First-principles data

When a Pt–O defect pair (Pt_Si–O_i) in Si (q = 0, point group Cs) is calculated with PBEsol at r²SCAN's lattice, the average O–Si bond length (2 bonds of the defect O, 64-site supercell, single k-point) is 1.638 Å.